Calculated properties

RPBE gives a single Pb adatom on Fe(100) a closest Fe separation at the energetically most favourable adsorption site of 2.81 angstrom, an adsorption height at the most stable site, measured from the clean surface's topmost atom of 1.81 angstrom, a net Bader charge at the lowest-energy adsorption site of -0.11 e and a magnitude of the adatom's Hirshfeld magnetic moment (spin only) at the lowest-energy site of 0.28 Bohr magnetons.